Q: What does RPBE give for P at the Σ3 (111)[1-10] symmetric tilt grain boundary in bcc Mo (one solute atom per 0.69 nm²) (remark: only its sign in r2SCAN was checked against measurements)?
A: The Rice-Wang change in the work of separation per solute atom (negative if embrittling) (solute at its most stable site on either fracture surface) is -0.72 eV.

Task: estimate the RPBE result for cobalt at the Σ13 (510)[001] symmetric tilt boundary of face-centered cubic Cu (one segregated atom for every 0.98 nm² of boundary) (remark: only its sign in r2SCAN was checked against measurements).
Answer: Rice-Wang change in the work of separation per solute atom (negative if embrittling) (solute left where the cleavage finds it) 0.20 eV

Task: estimate the DFT (r2SCAN) result for Al solute at the (202̄1)[12̄10] symmetrical tilt grain boundary in hcp Ru (one segregated atom for every 0.72 nm² of boundary) (remark: only its sign was checked against measurements; the host has moments that may be an artifact).
Answer: Rice-Wang change in the work of separation per solute atom (negative if embrittling) (solute at its most stable site on either fracture surface) -0.60 eV and change in the work of separation per area (solute at its most stable site on either fracture surface) -0.13 J/m²

Q: What does DFT (r2SCAN) give for zinc impurity at the CSL Σ5 (310)[001] symmetric tilt boundary in fcc rhodium (one segregated atom for every 0.91 nm² of boundary) (remark: only its sign was checked against measurements)?
A: The Rice-Wang change in the work of separation per solute atom (negative if embrittling) (solute at its most stable site on either fracture surface) is -0.77 eV and the change in the work of separation per area (solute at its most stable site on either fracture surface) is -0.14 J/m².